| crystal | case | method | vacuum work function [eV] |
|---|---|---|---|
| cubic titanium trialuminide | (111) facet, 9.1 Å film | r²SCAN+rVV10 | 4.47 |